Within r2SCAN on r2SCAN+rVV10 geometries, a surface O atom (bonded to Si; accepting an H bond from N, accepting an H bond from O; level with the adsorbate-free surface's top heavy atom) beside reacted Zr(NEtMe)4 (turned into C12H34N4Zr (with H2 from the slab, on O)) on SiO<sub>2</sub>(101) (α-cristobalite, single SiOH: 4.9 nm⁻²) (coverage 0.61 per nm²) (remark: other products may be lower) is found to have a Q<sub>Bader</sub> of O (ground state) of -1.54 e and a final-state Bader charge of O, including the core-hole charge of -0.86 e.